Simulation summary

Crystal	Case	Theory	Remark	Initial-state ΔBE(O 1s) vs. the O mean in the defect-free film [eV]	O 1s binding energy shift in the initial-state approximation, relative to the same atom without the defect [eV]
a-InGaZnO$_4$ at a low density of 5.53 g/cm³	O atom (bonded to 2 In and 2 Zn; 3.42 Å from the defect) at interstitial H (charge -1; as a hydroxyl; nearest metals Zn at 2.4 Å, Ga at 2.5 Å, In at 2.5 Å, In at 2.8 Å and Ga at 3.2 Å)	r²SCAN	not checked against measurements; a learned potential made the glass; metals trap two of the electrons, and in HSE06 such forms are almost never as stable as charge +1; includes a lasting rearrangement of the glass; without the cell's charged background, about 0.2 eV higher per unit of positive charge; with the core hole its sign may differ	-0.32	0.03